DFT results

Crystal, Symmetry, Theory, Magnetic moment [Bohr magnetons per atom]
RhAsS, F-43m, DFT-r2SCAN, 0.00